[PET-MAD-S 1.6 (machine-learned potential)] Ga2SbAs (space group Pmn21), 4 + 4 superlattice: volume = 25.8 Å^3/atom
[LDA] trigonal ordered Cd0.25Hg0.25Zn0.5S0.5Se0.5 (space group P3m1), periodic 3/3 multilayer: volume = 23.1 Å^3/atom